With LDA, we obtain for a 2D sheet of WS2 an ionization energy of 5.96 eV.
Calculations on the neutral O self-interstitial in ordered Sn0.75Si0.25O2 [Cmmm, No. 65] (simulation box of 24 atoms) with GGA-PBEsol yield a maximum change in position of a host atom of 0.896 Å.
With r²SCAN, we obtain for a Te atom occupying an As lattice site in BaZnAsF [P4/nmm, No. 129] (dopant: Te, 25%) a unit-cell edge length a of 4.422 Å, a unit cell dimension c of 9.135 Å, an avg. dopant–NN distance (4 neighbors) of 2.817 Å and a ΔV/V (per-atom volumes) of 4.189 %.
Calculations on a 2D sheet of BiSbSe2Te [R3m, No. 160] (3-layer slab) with GGA-PBE yield an ionization energy of 5.22 eV.
With SevenNet-l3i5 (machine-learned potential), we obtain for PbGeF4 [P21, No. 4] (remark: doubtful: it includes the strain energy of another functional's geometry) a ΔHf of -2.28 eV per atom.
In the lab, bulk Ga2O3 (β, C2/m) shows a smallest direct gap of 4.9 eV (ARPES). Calculations on the (100) surface of monoclinic Ga2O3 (11.9 Å thick) with GGA-PBE yield a calculated lowest direct band-gap energy E_dir of 2.283 eV.
With PBE+D3(BJ), we obtain for TaWS2Se2 [Cm, No. 8] (remark: doubtful) a near-Fermi-level density of states (DOS, window half-width ≈ 0.4 eV) of 0.444 states/eV per atom.
Calculations on the (110) surface of CaB6 [Pm-3m] (11.7 Å film) with GGA-PBEsol yield a surface energy per unit area of 3.11 J/m^2.